DFT results

rhombohedral NaLaTc2O6 (space group R-3) / r2SCAN+rVV10 / mass density: 6.33 g/cm3 / energy above the convex hull of competing phases: -35 meV atom⁻¹ / E_coh per atom: 5.92 eV per atom
hexagonal RbNa2Be3Sb3 (space group P-62m) / HSEsol / theoretical Eg (direct): 1.34 eV / mass density: 3.81 g/cm3 / energy above the convex hull of competing phases: 53 meV atom⁻¹
SrCaAuN (space group Cmcm) / DFT-r2SCAN / mass density: 6.49 g/cm3 / energy above the convex hull of competing phases: -26 meV atom⁻¹ / E_coh per atom: 3.89 eV per atom / density of states at the Fermi energy: 0.09 per eV per atom
orthorhombic CuBeI3 (space group C222_1) / r2SCAN+rVV10 / net spin moment: 0.00 μ_B/atom
tetragonal LaMg2H7 (space group P4_12_12) / DFT-r2SCAN / cell volume per atom: 9.6 Å^3/atom
RbOH (space group Cmc21) / DFT-PBE / mass density: 3.39 g/cm3 / energy above the convex hull of competing phases: -171 meV atom⁻¹ / E_coh per atom: 3.34 eV per atom; vs measured: RbOH (P21/m): density = 3.203 g/cm³ (284 K)
tetragonal Rb4RhO5 (space group I4) / DFT-r2SCAN / mass density: 4.41 g/cm3 / E_coh per atom: 3.47 eV per atom
tetragonal CuGaF6 (space group P4_2nm), element: Li / DFT-r2SCAN / average lithium insertion voltage: 5.58 V / Li insertion capacity: 105 mAh/g